Formula & System & Theory & new fluorine–indium bond length in the product [Å] & new niobium–oxygen bond length in the product [Å] \\
\hline
clean In$_2$O$_3$(111) slab with the bixbyite structure & ligand transfer O* + NbF5 → O-NbF4* + F*, which hands F to a top In atom (originally bonded to 5 O), lateral cell area of 1.78 nm² & r²SCAN+rVV10 & 2.16 & 1.70 \\